Calculated properties

Compound; Case; Method; WF [eV]
Mg4PdAl; (100)-oriented slab, about 10 Å thick, with In for the outermost Mg; rev-vdW-DF2; 4.18